Computed values

Compound	Symmetry	Functional	Paramagnetic Curie temperature θ$_{p}$ [K]	experimental value
CoSO$_{4}$ (cobalt sulphate)	Pmn2$_{1}$, No. 31	r2SCAN+U	-33	CoSO4 (phase not stated): Curie-Weiss temperature -47 K